Mo (110), bare, reaction MoCl5 → MoCl4* + Cl* at a full inhibitor layer of pyrrole (bound by pyrrole → C4H4N* + ½ H2; 4.6 per nm²), less one molecule per cell,, 1.54 nm² cell, gas at 10 Pa | transition-state theory on r2SCAN+rVV10 (remark: not checked against measurements; the inhibitors move aside, over an unknown barrier; with estimated vibrations) | log10 of the gross forward rate per site in s⁻¹ at 400 °C, not corrected for the reverse reaction 4.1